Computed values

formula  case  method  remark  s-orbital spin population in the atom's PAW sphere [electrons]  p component of the local spin magnetization in the PAW sphere [electrons]
amorphous InGaZnO4 of low density (5.53 g/cm³)  O atom (neighbours Ga at 1.80 Å (which has 3 O), Zn at 1.98 Å (4 O), In at 2.20 Å (4 O); 2.89 Å from the defect) at an O vacancy holding one H (charge 0; as H on metal; the missing O was bonded to 1 In, 2 Ga and 1 Zn; nearest metals Ga at 1.8 Å, In at 2.5 Å, Ga at 2.6 Å, Zn at 2.6 Å and Zn at 3.3 Å)  r2SCAN  a learned potential made the glass; it may ionize in a larger cell; this form is never the stable one in HSE06  0.005  0.050